monoclinic SnPt3O8 (space group #10), temperature: 300, mass of: Sn, mass: 178.5
functional: Boltzmann equation in r2SCAN, with Sn's mass set to 178.5
relative coherence contribution to the lattice thermal conductivity at room temperature (BTE, r2SCAN, one element's mass changed): 0.26 %
r2SCAN BTE 4ph share of heat-carrying phonon scattering at room temperature with mass substitution on one element: 4.3 %
phonon mean free path at 50% cumulative lattice thermal conductivity at room temperature (BTE, r2SCAN, one element's mass changed): 114.2 nm
κ_ph,a (300 K, r2SCAN BTE, modified mass for one atomic species): 17.31 W m⁻¹ K⁻¹
κ_L along b at room temperature (r2SCAN, phonon BTE, modified mass for one element): 100.36 W m⁻¹ K⁻¹
κ_ph ∥ c (300 K, phonon BTE, DFT-r2SCAN, modified mass for one element): 37.14 W m⁻¹ K⁻¹

KVMo2Se6 (space group P-62m), temperature: 300, mass of: K, mass: 133.0
functional: Boltzmann equation in r2SCAN, with K's mass set to 133
relative coherence contribution to the lattice thermal conductivity at room temperature (BTE, r2SCAN, one element's mass changed): 3.09 %
r2SCAN BTE 4ph share of heat-carrying phonon scattering at room temperature with mass substitution on one element: 11.9 %
phonon mean free path at 50% cumulative lattice thermal conductivity at room temperature (BTE, r2SCAN, one element's mass changed): 26.5 nm
κ_ph,a (300 K, r2SCAN BTE, modified mass for one atomic species): 7.87 W m⁻¹ K⁻¹
κ_L along b at room temperature (r2SCAN, phonon BTE, modified mass for one element): 7.87 W m⁻¹ K⁻¹
κ_ph ∥ c (300 K, phonon BTE, DFT-r2SCAN, modified mass for one element): 0.65 W m⁻¹ K⁻¹

sulvanite VCu3S4 (space group #215), temperature: 300, grain: 50, mass of: S, mass: 79.0
functional: Boltzmann equation in r2SCAN+rVV10, with S's mass set to 79
relative coherence contribution to the lattice thermal conductivity at room temperature (BTE, r2SCAN, one element's mass changed): 1.07 %
r2SCAN BTE 4ph share of heat-carrying phonon scattering at room temperature with mass substitution on one element: 11.4 %
phonon mean free path at 50% cumulative lattice thermal conductivity at room temperature (BTE, r2SCAN, one element's mass changed): 104.6 nm
κ_ph,a (300 K, r2SCAN BTE, modified mass for one atomic species): 8.23 W m⁻¹ K⁻¹
κ_L along b at room temperature (r2SCAN, phonon BTE, modified mass for one element): 8.23 W m⁻¹ K⁻¹
κ_ph ∥ c (300 K, phonon BTE, DFT-r2SCAN, modified mass for one element): 8.23 W m⁻¹ K⁻¹

tetragonal In2AsP (space group #115), temperature: 300, mass of: P, mass: 14.0
functional: Boltzmann equation in r2SCAN+rVV10, with P's mass set to 14
relative coherence contribution to the lattice thermal conductivity at room temperature (BTE, r2SCAN, one element's mass changed): 0.00 %
r2SCAN BTE 4ph share of heat-carrying phonon scattering at room temperature with mass substitution on one element: 25.0 %
phonon mean free path at 50% cumulative lattice thermal conductivity at room temperature (BTE, r2SCAN, one element's mass changed): 681.8 nm
κ_ph,a (300 K, r2SCAN BTE, modified mass for one atomic species): 33.09 W m⁻¹ K⁻¹
κ_L along b at room temperature (r2SCAN, phonon BTE, modified mass for one element): 33.09 W m⁻¹ K⁻¹
κ_ph ∥ c (300 K, phonon BTE, DFT-r2SCAN, modified mass for one element): 30.24 W m⁻¹ K⁻¹

Re2SiO6 (space group P-31m), temperature: 300, mass of: Si, mass: 72.6
functional: Boltzmann equation in r2SCAN, with Si's mass set to 72.6
relative coherence contribution to the lattice thermal conductivity at room temperature (BTE, r2SCAN, one element's mass changed): 0.00 %
r2SCAN BTE 4ph share of heat-carrying phonon scattering at room temperature with mass substitution on one element: 1.0 %
phonon mean free path at 50% cumulative lattice thermal conductivity at room temperature (BTE, r2SCAN, one element's mass changed): 135.5 nm
κ_ph,a (300 K, r2SCAN BTE, modified mass for one atomic species): 51.88 W m⁻¹ K⁻¹
κ_L along b at room temperature (r2SCAN, phonon BTE, modified mass for one element): 51.88 W m⁻¹ K⁻¹
κ_ph ∥ c (300 K, phonon BTE, DFT-r2SCAN, modified mass for one element): 44.27 W m⁻¹ K⁻¹

hexagonal MoWS4 (space group #187), temperature: 300, mass of: W, mass: 96.0
functional: Boltzmann equation in r2SCAN+rVV10, with W's mass set to 96
relative coherence contribution to the lattice thermal conductivity at room temperature (BTE, r2SCAN, one element's mass changed): 0.00 %
r2SCAN BTE 4ph share of heat-carrying phonon scattering at room temperature with mass substitution on one element: 2.0 %
phonon mean free path at 50% cumulative lattice thermal conductivity at room temperature (BTE, r2SCAN, one element's mass changed): 186.8 nm
κ_ph,a (300 K, r2SCAN BTE, modified mass for one atomic species): 117.40 W m⁻¹ K⁻¹
κ_L along b at room temperature (r2SCAN, phonon BTE, modified mass for one element): 117.40 W m⁻¹ K⁻¹
κ_ph ∥ c (300 K, phonon BTE, DFT-r2SCAN, modified mass for one element): 3.42 W m⁻¹ K⁻¹

rhombohedral RhBO3 (space group #167), temperature: 300, mass of: Rh, mass: 27.0
functional: Boltzmann equation in r2SCAN, with Rh's mass set to 27
relative coherence contribution to the lattice thermal conductivity at room temperature (BTE, r2SCAN, one element's mass changed): 1.00 %
r2SCAN BTE 4ph share of heat-carrying phonon scattering at room temperature with mass substitution on one element: 5.0 %
phonon mean free path at 50% cumulative lattice thermal conductivity at room temperature (BTE, r2SCAN, one element's mass changed): 75.3 nm
κ_ph,a (300 K, r2SCAN BTE, modified mass for one atomic species): 70.49 W m⁻¹ K⁻¹
κ_L along b at room temperature (r2SCAN, phonon BTE, modified mass for one element): 70.49 W m⁻¹ K⁻¹
κ_ph ∥ c (300 K, phonon BTE, DFT-r2SCAN, modified mass for one element): 75.73 W m⁻¹ K⁻¹

sulvanite-type VCu3Te4, temperature: 300, mass of: V, mass: 181.0
functional: Boltzmann equation in r2SCAN+rVV10, with V's mass set to 181
relative coherence contribution to the lattice thermal conductivity at room temperature (BTE, r2SCAN, one element's mass changed): 1.00 %
r2SCAN BTE 4ph share of heat-carrying phonon scattering at room temperature with mass substitution on one element: 9.0 %
phonon mean free path at 50% cumulative lattice thermal conductivity at room temperature (BTE, r2SCAN, one element's mass changed): 90.5 nm
κ_ph,a (300 K, r2SCAN BTE, modified mass for one atomic species): 5.78 W m⁻¹ K⁻¹
κ_L along b at room temperature (r2SCAN, phonon BTE, modified mass for one element): 5.78 W m⁻¹ K⁻¹
κ_ph ∥ c (300 K, phonon BTE, DFT-r2SCAN, modified mass for one element): 5.78 W m⁻¹ K⁻¹

chalcopyrite BeSiN2, temperature: 300, grain: 20, mass of: Be, mass: 28.1
functional: Boltzmann equation in r2SCAN, with Be's mass set to 28.1
relative coherence contribution to the lattice thermal conductivity at room temperature (BTE, r2SCAN, one element's mass changed): 0.43 %
r2SCAN BTE 4ph share of heat-carrying phonon scattering at room temperature with mass substitution on one element: 2.1 %
phonon mean free path at 50% cumulative lattice thermal conductivity at room temperature (BTE, r2SCAN, one element's mass changed): 147.1 nm
κ_ph,a (300 K, r2SCAN BTE, modified mass for one atomic species): 93.92 W m⁻¹ K⁻¹
κ_L along b at room temperature (r2SCAN, phonon BTE, modified mass for one element): 93.92 W m⁻¹ K⁻¹
κ_ph ∥ c (300 K, phonon BTE, DFT-r2SCAN, modified mass for one element): 111.75 W m⁻¹ K⁻¹

hexagonal RaSiO3 (space group #194), temperature: 300, mass of: Si, mass: 58.7
functional: Boltzmann equation in r2SCAN, with Si's mass set to 58.7
relative coherence contribution to the lattice thermal conductivity at room temperature (BTE, r2SCAN, one element's mass changed): 1.53 %
r2SCAN BTE 4ph share of heat-carrying phonon scattering at room temperature with mass substitution on one element: 10.9 %
phonon mean free path at 50% cumulative lattice thermal conductivity at room temperature (BTE, r2SCAN, one element's mass changed): 24.8 nm
κ_ph,a (300 K, r2SCAN BTE, modified mass for one atomic species): 4.49 W m⁻¹ K⁻¹
κ_L along b at room temperature (r2SCAN, phonon BTE, modified mass for one element): 4.49 W m⁻¹ K⁻¹
κ_ph ∥ c (300 K, phonon BTE, DFT-r2SCAN, modified mass for one element): 33.62 W m⁻¹ K⁻¹

ZnHfN2 (space group P3m1), temperature: 300, mass of: Hf, mass: 72.6
functional: Boltzmann equation in r2SCAN, with Hf's mass set to 72.6
relative coherence contribution to the lattice thermal conductivity at room temperature (BTE, r2SCAN, one element's mass changed): 2.66 %
r2SCAN BTE 4ph share of heat-carrying phonon scattering at room temperature with mass substitution on one element: 9.4 %
phonon mean free path at 50% cumulative lattice thermal conductivity at room temperature (BTE, r2SCAN, one element's mass changed): 18.6 nm
κ_ph,a (300 K, r2SCAN BTE, modified mass for one atomic species): 9.40 W m⁻¹ K⁻¹
κ_L along b at room temperature (r2SCAN, phonon BTE, modified mass for one element): 9.40 W m⁻¹ K⁻¹
κ_ph ∥ c (300 K, phonon BTE, DFT-r2SCAN, modified mass for one element): 7.67 W m⁻¹ K⁻¹

tetragonal LiBTe2 (space group #122), temperature: 300, mass of: Li, mass: 1.0
functional: Boltzmann equation in r2SCAN+rVV10, with Li's mass set to 1
relative coherence contribution to the lattice thermal conductivity at room temperature (BTE, r2SCAN, one element's mass changed): 1.43 %
r2SCAN BTE 4ph share of heat-carrying phonon scattering at room temperature with mass substitution on one element: 4.5 %
phonon mean free path at 50% cumulative lattice thermal conductivity at room temperature (BTE, r2SCAN, one element's mass changed): 60.3 nm
κ_ph,a (300 K, r2SCAN BTE, modified mass for one atomic species): 7.36 W m⁻¹ K⁻¹
κ_L along b at room temperature (r2SCAN, phonon BTE, modified mass for one element): 7.36 W m⁻¹ K⁻¹
κ_ph ∥ c (300 K, phonon BTE, DFT-r2SCAN, modified mass for one element): 8.64 W m⁻¹ K⁻¹

tetragonal BeZnO2 (space group #122), temperature: 300, mass of: Zn, mass: 9.0
functional: Boltzmann equation in r2SCAN, with Zn's mass set to 9
relative coherence contribution to the lattice thermal conductivity at room temperature (BTE, r2SCAN, one element's mass changed): 0.66 %
r2SCAN BTE 4ph share of heat-carrying phonon scattering at room temperature with mass substitution on one element: 4.0 %
phonon mean free path at 50% cumulative lattice thermal conductivity at room temperature (BTE, r2SCAN, one element's mass changed): 87.4 nm
κ_ph,a (300 K, r2SCAN BTE, modified mass for one atomic species): 80.31 W m⁻¹ K⁻¹
κ_L along b at room temperature (r2SCAN, phonon BTE, modified mass for one element): 80.31 W m⁻¹ K⁻¹
κ_ph ∥ c (300 K, phonon BTE, DFT-r2SCAN, modified mass for one element): 71.12 W m⁻¹ K⁻¹

NiAs-type MgSe (space group P63/mmc), temperature: 300, mass of: Mg, mass: 50.9
functional: Boltzmann equation in r2SCAN, with Mg's mass set to 50.9
relative coherence contribution to the lattice thermal conductivity at room temperature (BTE, r2SCAN, one element's mass changed): 4.65 %
r2SCAN BTE 4ph share of heat-carrying phonon scattering at room temperature with mass substitution on one element: 15.2 %
phonon mean free path at 50% cumulative lattice thermal conductivity at room temperature (BTE, r2SCAN, one element's mass changed): 9.5 nm
κ_ph,a (300 K, r2SCAN BTE, modified mass for one atomic species): 3.76 W m⁻¹ K⁻¹
κ_L along b at room temperature (r2SCAN, phonon BTE, modified mass for one element): 3.76 W m⁻¹ K⁻¹
κ_ph ∥ c (300 K, phonon BTE, DFT-r2SCAN, modified mass for one element): 5.07 W m⁻¹ K⁻¹

orthorhombic ZnCdK2P2 (space group #25), temperature: 300, mass of: P, mass: 10.0
functional: Boltzmann equation in r2SCAN+rVV10, with P's mass set to 10
relative coherence contribution to the lattice thermal conductivity at room temperature (BTE, r2SCAN, one element's mass changed): 3.77 %
r2SCAN BTE 4ph share of heat-carrying phonon scattering at room temperature with mass substitution on one element: 12.7 %
phonon mean free path at 50% cumulative lattice thermal conductivity at room temperature (BTE, r2SCAN, one element's mass changed): 20.9 nm
κ_ph,a (300 K, r2SCAN BTE, modified mass for one atomic species): 3.68 W m⁻¹ K⁻¹
κ_L along b at room temperature (r2SCAN, phonon BTE, modified mass for one element): 1.26 W m⁻¹ K⁻¹
κ_ph ∥ c (300 K, phonon BTE, DFT-r2SCAN, modified mass for one element): 3.13 W m⁻¹ K⁻¹

tetragonal Ga3Hg2Cu3Ge4Te16 (space group #81), temperature: 300, mass of: Hg, mass: 67.0
functional: Boltzmann equation in r2SCAN, with Hg's mass set to 67
relative coherence contribution to the lattice thermal conductivity at room temperature (BTE, r2SCAN, one element's mass changed): 4.97 %
r2SCAN BTE 4ph share of heat-carrying phonon scattering at room temperature with mass substitution on one element: 13.0 %
phonon mean free path at 50% cumulative lattice thermal conductivity at room temperature (BTE, r2SCAN, one element's mass changed): 73.2 nm
κ_ph,a (300 K, r2SCAN BTE, modified mass for one atomic species): 1.91 W m⁻¹ K⁻¹
κ_L along b at room temperature (r2SCAN, phonon BTE, modified mass for one element): 1.91 W m⁻¹ K⁻¹
κ_ph ∥ c (300 K, phonon BTE, DFT-r2SCAN, modified mass for one element): 2.59 W m⁻¹ K⁻¹

monoclinic Al2GeO5 (space group #15), temperature: 300, mass of: Ge, mass: 27.0
functional: Boltzmann equation in r2SCAN, with Ge's mass set to 27
relative coherence contribution to the lattice thermal conductivity at room temperature (BTE, r2SCAN, one element's mass changed): 3.95 %
r2SCAN BTE 4ph share of heat-carrying phonon scattering at room temperature with mass substitution on one element: 3.5 %
phonon mean free path at 50% cumulative lattice thermal conductivity at room temperature (BTE, r2SCAN, one element's mass changed): 38.3 nm
κ_ph,a (300 K, r2SCAN BTE, modified mass for one atomic species): 18.67 W m⁻¹ K⁻¹
κ_L along b at room temperature (r2SCAN, phonon BTE, modified mass for one element): 19.35 W m⁻¹ K⁻¹
κ_ph ∥ c (300 K, phonon BTE, DFT-r2SCAN, modified mass for one element): 18.47 W m⁻¹ K⁻¹

hexagonal Ga3In2ScO9 (space group #185), temperature: 300, mass of: Sc, mass: 114.8
functional: Boltzmann equation in r2SCAN, with Sc's mass set to 114.8
relative coherence contribution to the lattice thermal conductivity at room temperature (BTE, r2SCAN, one element's mass changed): 6.14 %
r2SCAN BTE 4ph share of heat-carrying phonon scattering at room temperature with mass substitution on one element: 5.3 %
phonon mean free path at 50% cumulative lattice thermal conductivity at room temperature (BTE, r2SCAN, one element's mass changed): 76.8 nm
κ_ph,a (300 K, r2SCAN BTE, modified mass for one atomic species): 12.29 W m⁻¹ K⁻¹
κ_L along b at room temperature (r2SCAN, phonon BTE, modified mass for one element): 12.29 W m⁻¹ K⁻¹
κ_ph ∥ c (300 K, phonon BTE, DFT-r2SCAN, modified mass for one element): 12.74 W m⁻¹ K⁻¹

SnGeO4 (space group Cmmm), temperature: 300, grain: 20, mass of: Ge, mass: 118.7
functional: Boltzmann equation in r2SCAN, with Ge's mass set to 118.7
relative coherence contribution to the lattice thermal conductivity at room temperature (BTE, r2SCAN, one element's mass changed): 0.76 %
r2SCAN BTE 4ph share of heat-carrying phonon scattering at room temperature with mass substitution on one element: 3.4 %
phonon mean free path at 50% cumulative lattice thermal conductivity at room temperature (BTE, r2SCAN, one element's mass changed): 65.4 nm
κ_ph,a (300 K, r2SCAN BTE, modified mass for one atomic species): 31.27 W m⁻¹ K⁻¹
κ_L along b at room temperature (r2SCAN, phonon BTE, modified mass for one element): 26.85 W m⁻¹ K⁻¹
κ_ph ∥ c (300 K, phonon BTE, DFT-r2SCAN, modified mass for one element): 35.72 W m⁻¹ K⁻¹

rhombohedral BeSiO3 (space group #167), temperature: 300, mass of: Be, mass: 4.0
functional: Boltzmann equation in r2SCAN, with Be's mass set to 4
relative coherence contribution to the lattice thermal conductivity at room temperature (BTE, r2SCAN, one element's mass changed): 8.15 %
r2SCAN BTE 4ph share of heat-carrying phonon scattering at room temperature with mass substitution on one element: 12.4 %
phonon mean free path at 50% cumulative lattice thermal conductivity at room temperature (BTE, r2SCAN, one element's mass changed): 36.7 nm
κ_ph,a (300 K, r2SCAN BTE, modified mass for one atomic species): 13.38 W m⁻¹ K⁻¹
κ_L along b at room temperature (r2SCAN, phonon BTE, modified mass for one element): 13.38 W m⁻¹ K⁻¹
κ_ph ∥ c (300 K, phonon BTE, DFT-r2SCAN, modified mass for one element): 17.24 W m⁻¹ K⁻¹

rhombohedral Ta3CsO8 (space group #167), temperature: 300, mass of: Cs, mass: 300.0
functional: Boltzmann equation in r2SCAN, with Cs's mass set to 300
relative coherence contribution to the lattice thermal conductivity at room temperature (BTE, r2SCAN, one element's mass changed): 10.97 %
r2SCAN BTE 4ph share of heat-carrying phonon scattering at room temperature with mass substitution on one element: 6.7 %
phonon mean free path at 50% cumulative lattice thermal conductivity at room temperature (BTE, r2SCAN, one element's mass changed): 45.6 nm
κ_ph,a (300 K, r2SCAN BTE, modified mass for one atomic species): 1.21 W m⁻¹ K⁻¹
κ_L along b at room temperature (r2SCAN, phonon BTE, modified mass for one element): 1.21 W m⁻¹ K⁻¹
κ_ph ∥ c (300 K, phonon BTE, DFT-r2SCAN, modified mass for one element): 2.47 W m⁻¹ K⁻¹

GaAlF6 (space group R-3), temperature: 300, mass of: Ga, mass: 27.0
functional: Boltzmann equation in r2SCAN, with Ga's mass set to 27
relative coherence contribution to the lattice thermal conductivity at room temperature (BTE, r2SCAN, one element's mass changed): 2.95 %
r2SCAN BTE 4ph share of heat-carrying phonon scattering at room temperature with mass substitution on one element: 7.5 %
phonon mean free path at 50% cumulative lattice thermal conductivity at room temperature (BTE, r2SCAN, one element's mass changed): 16.0 nm
κ_ph,a (300 K, r2SCAN BTE, modified mass for one atomic species): 12.76 W m⁻¹ K⁻¹
κ_L along b at room temperature (r2SCAN, phonon BTE, modified mass for one element): 12.76 W m⁻¹ K⁻¹
κ_ph ∥ c (300 K, phonon BTE, DFT-r2SCAN, modified mass for one element): 18.75 W m⁻¹ K⁻¹

tetragonal AlAsO4 (space group #109), temperature: 300, grain: 20, mass of: Al, mass: 74.9
functional: Boltzmann equation in r2SCAN, with Al's mass set to 74.9
relative coherence contribution to the lattice thermal conductivity at room temperature (BTE, r2SCAN, one element's mass changed): 2.06 %
r2SCAN BTE 4ph share of heat-carrying phonon scattering at room temperature with mass substitution on one element: 2.8 %
phonon mean free path at 50% cumulative lattice thermal conductivity at room temperature (BTE, r2SCAN, one element's mass changed): 74.8 nm
κ_ph,a (300 K, r2SCAN BTE, modified mass for one atomic species): 26.96 W m⁻¹ K⁻¹
κ_L along b at room temperature (r2SCAN, phonon BTE, modified mass for one element): 26.96 W m⁻¹ K⁻¹
κ_ph ∥ c (300 K, phonon BTE, DFT-r2SCAN, modified mass for one element): 35.61 W m⁻¹ K⁻¹

cubic SnPdS (space group #198), temperature: 300, mass of: S, mass: 55.0
functional: Boltzmann equation in r2SCAN+rVV10, with S's mass set to 55
relative coherence contribution to the lattice thermal conductivity at room temperature (BTE, r2SCAN, one element's mass changed): 1.00 %
r2SCAN BTE 4ph share of heat-carrying phonon scattering at room temperature with mass substitution on one element: 4.0 %
phonon mean free path at 50% cumulative lattice thermal conductivity at room temperature (BTE, r2SCAN, one element's mass changed): 98.1 nm
κ_ph,a (300 K, r2SCAN BTE, modified mass for one atomic species): 10.70 W m⁻¹ K⁻¹
κ_L along b at room temperature (r2SCAN, phonon BTE, modified mass for one element): 10.70 W m⁻¹ K⁻¹
κ_ph ∥ c (300 K, phonon BTE, DFT-r2SCAN, modified mass for one element): 10.70 W m⁻¹ K⁻¹